Computed values

According to DFT (LDA), Rb2AgRhF6 (Fm-3m) has a calculated band gap of 1.16 eV.